First-principles data

Compound & Symmetry & Case & Method & Mean density of states in a window of roughly ±0.4 eV centred on E$_F$ [states/eV per atom] \\
\hline
Ni3 Pd3 Sn2 & P2$_1$/m & [001], [010] shear strain component = +1.5% & vdW-DF2 & 0.671 \\